Calculations on BaY<sub>3</sub>Te<sub>4</sub> (P6<sub>3</sub>mc) with r2SCAN, from the optical spectrum yield a free-carrier plasma energy of 2.77 eV.
With r2SCAN, from the optical spectrum, we obtain for CaAl<sub>3</sub>C<sub>3</sub> (P6<sub>3</sub>/mmc) a free-carrier plasma energy of 2.77 eV.
Calculations on La<sub>2</sub>LuTh<sub>4</sub>N<sub>7</sub> (P1) with r2SCAN, from the optical spectrum yield a free-carrier plasma energy of 4.47 eV.
With r2SCAN, from the optical spectrum, we obtain for SrLaO2 (I41/amd) a free-carrier plasma energy of 4.82 eV.